First-principles data

kusachiite (CuBi$_{2}$O$_{4}$), silicon incorporated on the copper sublattice ($\mathrm{Si_{Cu}}$), 1 in 4 by HSE06 (remark: not the ground state) -> calculated gap between filled and empty levels 1.332 eV, net spin moment of the cell 1 μB, largest spin moment on one atom 0.718 μB
Zn$_{3}$Cd$_{3}$Mg$_{2}$S$_{8}$ (space group Pm) by r²SCAN -> lattice constant a 6.483 Å, lattice constant b 3.973 Å, lattice constant c 13.93 Å
AlTiN (space group I-4m2), chromium incorporated on the titanium sublattice ($\mathrm{Cr_{Ti}}$), 1 in 10 by r2SCAN+rVV10 (remark: doubtful: it includes the strain energy of another functional's geometry) -> substitution energy 1.06 eV
CaC2-type BaO$_{2}$, aluminum incorporated on the oxygen sublattice ($\mathrm{Al_{O}}$), 1 in 32 by HSE06 (remark: doubtful: it includes the strain energy of another functional's geometry) -> substitution energy 4.54 eV